r2SCAN gives RhLa4O7 (C2/m) a K/μ of 2.39, a speed of longitudinal sound waves of 5.35 km/s, a transverse wave speed c_T of 2.77 km/s, an average speed of sound of 3.11 km/s, a Debye temperature of 371 K and a κ_L,min of 0.98 W/m·K.
r2SCAN gives NiRh2Ir (I4/mmm) (remark: metallic, and in good metals electrons carry most of the heat) a K/μ of 1.83, a speed of longitudinal sound waves of 5.81 km/s, a transverse wave speed c_T of 3.27 km/s, an average speed of sound of 3.63 km/s, a Debye temperature of 459 K and a κ_L,min of 1.2 W/m·K.
r2SCAN gives Ga7ZnSr2 (P-4m2) (remark: metallic, and in good metals electrons carry most of the heat) a K/μ of 2.12, a speed of longitudinal sound waves of 4.03 km/s, a transverse wave speed c_T of 2.17 km/s, an average speed of sound of 2.42 km/s, a Debye temperature of 263 K and a κ_L,min of 0.62 W/m·K.
r2SCAN gives BaLi3NaB6O12 (R-3) a K/μ of 1.86, a speed of longitudinal sound waves of 6.14 km/s, a transverse wave speed c_T of 3.44 km/s, an average speed of sound of 3.83 km/s, a Debye temperature of 521 K and a κ_L,min of 1.5 W/m·K.
r2SCAN predicts that Zn3Pd4Zr (R-3m) (remark: metallic, and in good metals electrons carry most of the heat) has a K/μ of 6.91, a speed of longitudinal sound waves of 4.34 km/s, a transverse wave speed c_T of 1.51 km/s, an average speed of sound of 1.72 km/s, a Debye temperature of 207 K and a κ_L,min of 0.67 W/m·K.
r2SCAN gives Ti6Al2O (Fm-3m) a K/μ of 2.25, a speed of longitudinal sound waves of 7.18 km/s, a transverse wave speed c_T of 3.79 km/s, an average speed of sound of 4.24 km/s, a Debye temperature of 512 K and a κ_L,min of 1.4 W/m·K.
r2SCAN predicts that TaLi5O5 (C2/c) has a K/μ of 1.73, a speed of longitudinal sound waves of 5.80 km/s, a transverse wave speed c_T of 3.31 km/s, an average speed of sound of 3.68 km/s, a Debye temperature of 504 K and a κ_L,min of 1.5 W/m·K.
r2SCAN gives Ni3SiB (C2/m) (remark: metallic, and in good metals electrons carry most of the heat) a K/μ of 2.93, a speed of longitudinal sound waves of 6.53 km/s, a transverse wave speed c_T of 3.16 km/s, an average speed of sound of 3.55 km/s, a Debye temperature of 494 K and a κ_L,min of 1.6 W/m·K.
r2SCAN predicts that GaAuCu2S4 (I-42m) (remark: metallic, and in good metals electrons carry most of the heat) has a K/μ of 5.85, a speed of longitudinal sound waves of 4.29 km/s, a transverse wave speed c_T of 1.60 km/s, an average speed of sound of 1.82 km/s, a Debye temperature of 202 K and a κ_L,min of 0.58 W/m·K.
r2SCAN gives Co4MgP2 (P42/mnm) (remark: metallic, and in good metals electrons carry most of the heat) a K/μ of 2.28, a speed of longitudinal sound waves of 6.56 km/s, a transverse wave speed c_T of 3.45 km/s, an average speed of sound of 3.86 km/s, a Debye temperature of 505 K and a κ_L,min of 1.5 W/m·K.
r2SCAN gives CaPtAl2Si (I4mm) (remark: metallic, and in good metals electrons carry most of the heat) a K/μ of 1.85, a speed of longitudinal sound waves of 5.51 km/s, a transverse wave speed c_T of 3.09 km/s, an average speed of sound of 3.44 km/s, a Debye temperature of 387 K and a κ_L,min of 0.93 W/m·K.
r2SCAN gives ZnTlAsO4 (P21) a K/μ of 2.44, a speed of longitudinal sound waves of 3.29 km/s, a transverse wave speed c_T of 1.69 km/s, an average speed of sound of 1.90 km/s, a Debye temperature of 224 K and a κ_L,min of 0.58 W/m·K.
r2SCAN predicts that Zr4NiCu (I422) (remark: metallic, and in good metals electrons carry most of the heat) has a K/μ of 7.25, a speed of longitudinal sound waves of 4.39 km/s, a transverse wave speed c_T of 1.50 km/s, an average speed of sound of 1.70 km/s, a Debye temperature of 191 K and a κ_L,min of 0.58 W/m·K.
r2SCAN gives Pt3Ru2 (R-3m) (remark: metallic, and in good metals electrons carry most of the heat) a K/μ of 2.70, a speed of longitudinal sound waves of 4.91 km/s, a transverse wave speed c_T of 2.44 km/s, an average speed of sound of 2.74 km/s, a Debye temperature of 334 K and a κ_L,min of 0.91 W/m·K.
r2SCAN predicts that Ir5ScY4 (P4/mmm) (remark: metallic, and in good metals electrons carry most of the heat) has a K/μ of 2.84, a speed of longitudinal sound waves of 4.27 km/s, a transverse wave speed c_T of 2.09 km/s, an average speed of sound of 2.35 km/s, a Debye temperature of 261 K and a κ_L,min of 0.65 W/m·K.
r2SCAN gives SrGeO3 (P21/c) a K/μ of 2.04, a speed of longitudinal sound waves of 4.84 km/s, a transverse wave speed c_T of 2.64 km/s, an average speed of sound of 2.94 km/s, a Debye temperature of 356 K and a κ_L,min of 0.93 W/m·K.
r2SCAN predicts that PtK2Te3O12 (R-3m) has a K/μ of 1.40, a speed of longitudinal sound waves of 6.43 km/s, a transverse wave speed c_T of 3.89 km/s, an average speed of sound of 4.30 km/s, a Debye temperature of 529 K and a κ_L,min of 1.3 W/m·K.
r2SCAN gives Au4CuMn (C2/m) (remark: metallic, and in good metals electrons carry most of the heat) a K/μ of 5.63, a speed of longitudinal sound waves of 3.36 km/s, a transverse wave speed c_T of 1.27 km/s, an average speed of sound of 1.44 km/s, a Debye temperature of 170 K and a κ_L,min of 0.51 W/m·K.
r2SCAN+rVV10 predicts that Dy(IO3)3·2H2O (P-1) has a K/μ of 1.60, a speed of longitudinal sound waves of 3.45 km/s, a transverse wave speed c_T of 2.02 km/s, an average speed of sound of 2.23 km/s, a Debye temperature of 289 K and a κ_L,min of 0.78 W/m·K.
r2SCAN predicts that Ho2SiO4Se (Pbcm) has a K/μ of 1.76, a speed of longitudinal sound waves of 5.37 km/s, a transverse wave speed c_T of 3.05 km/s, an average speed of sound of 3.39 km/s, a Debye temperature of 421 K and a κ_L,min of 1.1 W/m·K.
r2SCAN gives Fe13Si3 (Amm2) (remark: metallic, and in good metals electrons carry most of the heat) a K/μ of 2.49, a speed of longitudinal sound waves of 6.08 km/s, a transverse wave speed c_T of 3.11 km/s, an average speed of sound of 3.48 km/s, a Debye temperature of 458 K and a κ_L,min of 1.3 W/m·K.
r2SCAN+rVV10 predicts that PuBr3-type NdBr3 has a K/μ of 1.73, a speed of longitudinal sound waves of 2.95 km/s, a transverse wave speed c_T of 1.69 km/s, an average speed of sound of 1.87 km/s, a Debye temperature of 180 K and a κ_L,min of 0.37 W/m·K.
r2SCAN+rVV10 gives La4As3Se (I4/mmm) (remark: metallic, and in good metals electrons carry most of the heat) a K/μ of 1.67, a speed of longitudinal sound waves of 4.65 km/s, a transverse wave speed c_T of 2.69 km/s, an average speed of sound of 2.98 km/s, a Debye temperature of 289 K and a κ_L,min of 0.59 W/m·K.
r2SCAN gives MnNb2Ti (I4/mmm) (remark: metallic, and in good metals electrons carry most of the heat) a K/μ of 3.45, a speed of longitudinal sound waves of 5.67 km/s, a transverse wave speed c_T of 2.59 km/s, an average speed of sound of 2.92 km/s, a Debye temperature of 347 K and a κ_L,min of 0.96 W/m·K.